RPBE run on Sn substituting for Al at the Σ5 (310)[001] symmetric tilt grain boundary in NiAl with the CsCl structure, one solute atom per 0.78 nm² (remark: not checked against measurements) finished: Rice-Wang change in the work of separation per solute atom (negative if embrittling) (solute at its most stable site on either fracture surface) = -0.99 eV